Simulation summary

Task: estimate the LDA result for SnBiSbS4 (space group No. 160) (remark: doubtful: it relaxed to a cell whose proportions differ from the given one's by over 8%).
Answer: average DOS within approximately ±0.2 eV of the Fermi level 0.504 states/eV per atom